r2SCAN+U and HSE06 gives SrCuCoF6 in C2 an elastic stiffness C46 of -10.0 GPa.
r²SCAN gives Ta<sub>2</sub>Ru<sub>3</sub>Sn<sub>2</sub> in No. 160 an elastic stiffness C11 of 359 GPa, an elastic stiffness C12 of 153 GPa, an elastic stiffness C13 of 140 GPa, an elastic stiffness C33 of 350 GPa, an elastic stiffness C44 of 95.9 GPa and an elastic stiffness C14 of 1.3 GPa.
r²SCAN predicts that Mg<sub>3</sub>WN<sub>4</sub> in No. 31 has an elastic stiffness C11 of 229 GPa, an elastic stiffness C12 of 102 GPa, an elastic stiffness C13 of 92.4 GPa, an elastic stiffness C22 of 227 GPa, an elastic stiffness C23 of 91.2 GPa and an elastic stiffness C33 of 162 GPa.
r2SCAN+rVV10 and r2SCAN predicts that zinc indium telluride in No. 111 has an elastic stiffness C11 of 49.2 GPa, an elastic stiffness C12 of 26.5 GPa, an elastic stiffness C13 of 27.7 GPa, an elastic stiffness C33 of 49.6 GPa, an elastic stiffness C44 of 25.9 GPa and an elastic stiffness C66 of 24.8 GPa.
r2SCAN+U and HSE06 gives Y2MnO4(AsO4) in I-4m2 an elastic stiffness C11 of 237 GPa, an elastic stiffness C12 of 49.4 GPa, an elastic stiffness C13 of 92.4 GPa, an elastic stiffness C33 of 330 GPa, an elastic stiffness C44 of 59.1 GPa and an elastic stiffness C66 of 17.9 GPa.
r²SCAN gives SrHfSi₃O₉ in P-6c2, #188 an elastic stiffness C11 of 175 GPa, an elastic stiffness C12 of 66.3 GPa, an elastic stiffness C13 of 85.1 GPa, an elastic stiffness C33 of 214 GPa and an elastic stiffness C44 of 54.1 GPa.
r2SCAN+U and HSE06 predicts that Y5Mo2O12 in Pmn21 has an elastic stiffness C44 of 56.6 GPa, an elastic stiffness C55 of 67.3 GPa and an elastic stiffness C66 of 80.9 GPa.
r2SCAN+rVV10 and r2SCAN predicts that Ga<sub>2</sub>Te<sub>2</sub>S in No. 44 has an elastic stiffness C44 of 21.7 GPa, an elastic stiffness C55 of 23.0 GPa and an elastic stiffness C66 of 10.8 GPa.
r2SCAN and HSE06 predicts that CoCr2Se3S in Cm has an elastic stiffness C44 of 61.5 GPa, an elastic stiffness C55 of 48.6 GPa, an elastic stiffness C66 of 30.0 GPa, an elastic stiffness C15 of -5.2 GPa, an elastic stiffness C25 of 12.8 GPa and an elastic stiffness C35 of 3.7 GPa.
r²SCAN gives ordered Mg<sub>0.5</sub>Cd<sub>0.5</sub>S in No. 33 an elastic stiffness C44 of 16.8 GPa, an elastic stiffness C55 of 16.7 GPa and an elastic stiffness C66 of 18.1 GPa.
r²SCAN predicts that NaCaSiO<sub>3</sub>(OH) in No. 4 has an elastic stiffness C46 of 5.8 GPa.
r2SCAN+rVV10 and r2SCAN gives BaAg<sub>2</sub>SnSe<sub>4</sub> in No. 23 an elastic stiffness C44 of 13.4 GPa, an elastic stiffness C55 of 15.1 GPa and an elastic stiffness C66 of 19.5 GPa.
r2SCAN+U and HSE06 gives SnV<sub>3</sub>O<sub>9</sub> in No. 9 an elastic stiffness C46 of 1.2 GPa.
r²SCAN predicts that IrTaO<sub>4</sub> in No. 109 has an elastic stiffness C11 of 555 GPa, an elastic stiffness C12 of 36.2 GPa, an elastic stiffness C13 of 214 GPa, an elastic stiffness C33 of 358 GPa, an elastic stiffness C44 of 88.4 GPa and an elastic stiffness C66 of 29.3 GPa.
r²SCAN gives BaGaF<sub>5</sub> in No. 19 an elastic stiffness C11 of 51.0 GPa, an elastic stiffness C12 of 37.4 GPa, an elastic stiffness C13 of 22.4 GPa, an elastic stiffness C22 of 79.5 GPa, an elastic stiffness C23 of 36.0 GPa and an elastic stiffness C33 of 125 GPa.
r²SCAN predicts that Li<sub>2</sub>SnTeO<sub>6</sub> in No. 34 has an elastic stiffness C44 of 70.8 GPa, an elastic stiffness C55 of 79.3 GPa and an elastic stiffness C66 of 44.3 GPa.